Simulation summary

GW (G0W0@PBEsol) gives Cs1 Cu1 K4 O2 S1 (space group P4/mmm, tetragonal) (in the unit cell of RbK4CuO2S) a calculated band gap of 2.65 eV. DFT-HSE06 predicts that Ga2CS (space group I-42d) (-3.6% biaxial strain in the (100) plane) has a calculated band gap of 2.23 eV. r²SCAN+D3(BJ) gives NaN3 (space group C2/m) a calculated band gap of 4.53 eV. r²SCAN+D3(BJ) gives As1 Br4 La4 P1 (space group C2/m, monoclinic) a calculated band gap of 0.00 eV. HSE12 predicts that Ir5 Ni1 (space group P4/mmm, tetragonal) (biaxial ε∥ = -2%, (110) plane) has a calculated band gap of 0.00 eV. DFT-HSE06 gives AlPt2Zn2Ga2 (space group R-3m) a calculated band gap of 0.00 eV. HSE06+D3(BJ) gives Nb1 S4 Te1 (space group C2/m, monoclinic) a calculated band gap of 0.00 eV. DFT-HSE06 predicts that Al1 As2 Ga5 Sb4 (space group P3m1, trigonal) has a calculated band gap of 0.22 eV.